First-principles data

compound & symmetry & method & remark & highest phonon wavenumber at q = 0 (without LO–TO splitting) [cm-1] \\
\hline
Sc4N & Cmce & SevenNet-0 (machine-learned potential) & doubtful: it relaxed to a cell whose proportions differ from the given one's by over 8%; without LO-TO splitting & 509 \\